Crystal; Space group; Case; Functional; Remark; Result
As5 Bi2 Ga6 In1; Imm2; -; r2SCAN; -; formation energy -0.3 eV atom⁻¹
B1 Pt4; R-3m; -; SCAN+rVV10; doubtful: it includes the strain energy of another functional's geometry; formation energy -0.2 eV atom⁻¹
Al1 Au3 Ge4 Sr2; P-4m2; +1.6% uniaxial strain along [001]; r2SCAN; -; V/N 21 A^3/atom
Mn1 Ni1 Rh1 Zn1; Pmmm; -; PBEsol; -; lowest optical phonon frequency at Γ (imaginary shown as negative) 97.84 cm-1
Al7 Cd1 Sr2; P-4m2; -; OFR2; -; V/N 22 A^3/atom
Ca1 Cu4 P2; R-3m; -; HSE06; -; calculated band gap 0.0 eV
Ag1 Mg1 P1; P4/nmm; -; HSE12; -; "elastic stiffness coefficient c13 65.48 GPa; elastic stiffness coefficient c33 137.1 GPa; elastic stiffness coefficient c44 43.00 GPa; Poisson's ratio νH in the Hill approximation 0.300; polycrystalline longitudinal sound velocity 5.173 km s⁻¹; polycrystalline transverse sound velocity 2.766 km s⁻¹"
Ag1 La1 Pb1 Se3; P21/m; -; PBEsol; -; formation energy -1.0 eV atom⁻¹
Sc4 Se3 Sn1; Cmmm; -2.25% biaxial strain in the (010) plane; r2SCAN; -; "lattice constant a 7.746 Å; unit cell dimension b 11.25 Å; cell length c 3.834 Å; mass density 5.323 g/cm³; mean nearest-neighbour distance 2.712 Å; shortest Sc nearest-neighbour distance 2.674 Å"
Br1 Cu1 Eu1 S1; P4/nmm; -; PBEsol; -; calculated band gap 0.0 eV
Ba3 Ga4 Ge2; C2/m; +1.5% biaxial strain in the (001) plane, other dimensions held; MACE-MPA-0 (machine-learned potential); -; "strain energy 3.418 meV/atom; average in-plane stress (σxx + σyy)/2 (tensile > 0) 1.234 GPa"
Ba2AlGaSn2H2; P3m1; +2.25% uniaxial strain along [0001]; r2SCAN; -; V/N 25 A^3/atom
Al5 Co1 Mn4; P4/mmm; +0.5% biaxial strain in the (001) plane; PBEsol+DMFT; -; calculated band gap 0.0 eV
Ge1 Pr1 Ti1; P4/nmm; +2.4% biaxial strain in the (100) plane, other dimensions held; PBEsol; -; "maximum site-projected spin moment 2.079 μ_B; average in-plane stress (σxx + σyy)/2 (tensile > 0) 3.578 GPa"
Al1 Hf2 O5; Cmcm; -; r2SCAN; doubtful: two programs disagree under PBEsol; formation energy -3.4 eV atom⁻¹
Rb1 Sc2 Te4 Tl1; P-6m2; -; PBEsol; -; calculated direct gap Eg,dir 1.009 eV